Calculated properties

Compound  Space group  Functional  Remark  Computed E$_{g}$ [eV]
PbBeSiO$_{4}$  Cm, monoclinic  HSE06  -  5.29
Pr$_{5}$Ru$_{2}$O$_{12}$ (praseodymium ruthenium oxide)  C2/m, monoclinic  HSE06  4f levels left out  1.95
Ag$_{3}$IrF$_{7}$ (silver iridium fluoride)  Cm, monoclinic  r²SCAN  -  0.28
SrLa$_{4}$Al$_{4}$TiO$_{15}$  Pmma, orthorhombic  r²SCAN  -  2.65
Ba$_{7}$Ta$_{2}$Nb$_{4}$O$_{21}$ (barium tantalum niobium oxide)  R$\bar{3}$m, rhombohedral  HSE06  -  0.00
Sr4Pd4O11  Pm  HSE06  -  0.88
Cs$_{2}$RbCo$_{2}$F$_{7}$ (cesium rubidium cobalt fluoride)  Imm2, orthorhombic  HSE06  -  5.13
Pr2ZnGeO6  R-3  HSE06  4f levels left out  5.32
Nb3Cr8Al  R3m  r²SCAN  -  0.00
HgGa$_{4}$Sb$_{4}$Te  R3m, rhombohedral  GW (G0W0 from HSE06)  -  0.64
Fe(SO4)2  R3  HSE06  -  0.77
CoCr$_{3}$(PO$_{4}$)$_{6}$  P1, triclinic  r²SCAN+U  -  0.00